Cu3AgSn2S4Se2 (space group P1); DFT-r2SCAN; energy of mixing from Ag2SnS2Se and Cu2SnS2Se in the Cmc21 structure 2.740 meV/atom